First-principles data

Compound & Symmetry & System & Method & Remark & Result \\
\hline
hydroxylated wurtzite ZnO(10-10) with 3.0 terminal OH, 3.0 bridging OH and 3.0 H₂O per nm² & - & O atom (in C2H3O2; bonded to C; accepting 2 H bonds from O) of reacted acetic acid (split into C2H3O2 (on Zn) and H (on O)), adsorbed at an areal density of 0.75/nm² & r2SCAN+rVV10 & other products may be lower & r(O-C) 1.26 angstrom; shortest H-bond length H···A (accepted from O) 1.61 angstrom; height above the topmost non-hydrogen atom of the adsorbate-free surface 0.8 angstrom \\
α-Al2O3 & R-3c & Hf on Al's site next to Zn on Al's site, charge -1, spin 1/2, about C1 symmetry, nucleus: Al with 6 O at 1.81 to 2.00 Å, 3.27 Å from the atom with the most spin & DFT-HSE06 & the isotropic part lacks core polarization & smallest-magnitude principal value of the ²⁷Al hyperfine tensor 12.2 MHz; aluminum-27 A-tensor principal value ranked second by magnitude 13.5 MHz; largest-magnitude principal component of A(²⁷Al) 15.0 MHz \\